r²SCAN+U+rVV10 gives Cl4 Tl2 V1 (No. 139) a volume per atom of 27.0 Å³ per atom.
r²SCAN+rVV10 gives Be1 Cd1 Te2 (No. 122) a basal-plane hole effective mass of 0.54 mₑ and a hole effective mass along the c axis of 0.51 mₑ.
r²SCAN predicts that LaNi2 (I41/amd) has a compression modulus of 92 GPa.
r²SCAN + SOC gives Cl3 Cs1 Rb2 (No. 71) a valence-band spin splitting Δv of 0.00 meV, a spin-splitting parameter α of the valence band of 0.00 eV Å, a conduction-band spin splitting of 0.00 meV and a spin-splitting parameter α of the conduction band of 0.00 eV Å.
r²SCAN predicts that Co2 P4 Ru1 W1 (No. 187) has a 5d orbital population per W atom (occupied states) of 5.2, a centroid of the occupied W 5d PDOS (EF = 0) of -3.72 eV, a 3d orbital population per Co atom (occupied states) of 8.0, a centroid of the occupied Co 3d PDOS (EF = 0) of -2.43 eV, a 4d orbital population per Ru atom (occupied states) of 7.3 and a centroid of the occupied Ru 4d PDOS (EF = 0) of -3.52 eV.
r²SCAN predicts that La11 Sr1 (No. 191) has a ⟨V_Bader⟩(Sr) of 27.0 Å³ and a ⟨V_Bader⟩(La) of 40.0 Å³.
r²SCAN+rVV10 gives Bi4 In1 Mg5 (No. 12) an In-5s N(EF) per eV per In atom of 0.39, an In-5p N(EF) per eV per In atom of 0.045, a Bi-6s N(EF) per eV per Bi atom of 0.009 and a Bi-6p N(EF) per eV per Bi atom of 0.18.
r²SCAN predicts that O7 P2 Se1 (No. 205) has an n-type DOS effective mass of 4.0 mₑ, a Nc at 300 K of 2e+20 per cm³, a CB1–CB2 separation of 0.00 eV, a hole effective mass of 5.9 mₑ, a hole DOS effective mass of 20 mₑ and an effective density of states at the valence band edge at 300 K of 2.2e+21 per cm³.
r²SCAN+U predicts that Ce3(BO3)2Cl3 (P63/m) has a 2p orbital population per O atom (occupied states) of 4.8, a normalized first moment of the occupied O 2p projected density of states about the VBM of -4.45 eV, a 3p orbital population per Cl atom (occupied states) of 5.4 and a normalized first moment of the occupied Cl 3p projected density of states about the VBM of -3.54 eV.
r²SCAN+rVV10 gives Pa1 S4 Tl3 (No. 65) an avg. Bader charge (Tl) of 0.61 e, an avg. Bader charge (Pa) of 2.29 e and an avg. Bader charge (S) of -1.03 e.
r²SCAN gives Ca2TaPt3Ge4 (P-4m2) a width of the hyperbolic region of 0.00 eV and an average interband dielectric loss factor ε″ over the 800–2500 nm band of 29.
r²SCAN+rVV10 predicts that C2H14N2Nd2O16S4 (No. 14) has a 2p orbital population per N atom (occupied states) of 3.9, a normalized first moment of the occupied N 2p projected density of states about the VBM of -7.46 eV, a 1s orbital population per H atom (occupied states) of 0.5, a normalized first moment of the occupied H 1s projected density of states about the VBM of -6.68 eV, a 5d orbital population per Nd atom (occupied states) of 1.2 and a normalized first moment of the occupied Nd 5d projected density of states about the VBM of -4.17 eV.
r²SCAN gives Al4 La3 Pd2 (No. 12) a DOS at the Fermi level of 0.40 per eV per atom.
r²SCAN gives Cu2 La2 Pd3 (No. 63) a bare plasma frequency ωpl of 2.97 eV, an rms electron group velocity at EF of 4.15 ×10⁵ m/s, a product of electrical resistivity ρ and carrier mean free path λ of 24.0 ×10⁻¹⁶ Ω m², a plasma frequency along the direction where it is lowest of 2.52 eV, a maximum plasma frequency of 3.34 eV and a product of bulk resistivity and mean free path (ρ0λ) along the optimal axis of 19.3 ×10⁻¹⁶ Ω m².
r²SCAN gives Mg1 Pd1 Zr4 (No. 123) a R(450 nm) of 59 %, a R(550 nm) of 60 %, a R(633 nm) of 63 % and a R(650 nm) of 63 %.
HSE gives Ni1 Rh2 Si1 (No. 225) a calculated VBM–CBM gap of 0.00 eV.
r²SCAN gives Ca2 Eu1 Ir1 O6 (No. 148) a net magnetization of 0.40 Bohr magnetons per atom.
r²SCAN predicts that La6RuIr2Pd (R3) has an EFG Vzz (Ru) of -5.45 ×10²¹ V/m², an asymmetry parameter of the electric field gradient at Ru of 0.00, a Ru quadrupolar coupling constant CQ (absolute value) of 60.7 MHz, a highest nuclear quadrupole resonance frequency of ruthenium of 18.2 MHz, an EFG Vzz (Pd) of -6.98 ×10²¹ V/m² and an asymmetry parameter of the electric field gradient at Pd of 0.00.
r²SCAN gives CaIrPtSi2 (P4/nmm) a calculated Eg (with SOC) of 0.00 eV.
r²SCAN+U+rVV10 gives KCdFe2Br8 (C2/m) a 4p orbital population per Br atom (occupied states) of 5.6 and a centroid of the occupied Br 4p PDOS (EF = 0) of -2.40 eV.
HSE gives C6 F4 O2 (No. 14) a calculated VBM–CBM gap of 2.74 eV.
r²SCAN gives Ba1 Cu1 Pt1 Sb2 (No. 129) a volume per atom of 24.1 Å³ per atom.
r²SCAN+rVV10 predicts that C2 Cs2 O6 Zn1 (No. 166) has an electron effective mass in the ab plane of 0.50 mₑ and an electron effective mass me* along the c direction of 3.5 mₑ.
r²SCAN predicts that Cr2 Ga1 Mn1 N1 (No. 25) has a Cr-3d N(EF) per eV per Cr atom of 0.77, a Mn-3d N(EF) per eV per Mn atom of 0.57, a Ga-4s N(EF) per eV per Ga atom of 0.14, a Ga-4p N(EF) per eV per Ga atom of 0.38 and a N-2p N(EF) per eV per N atom of 0.071.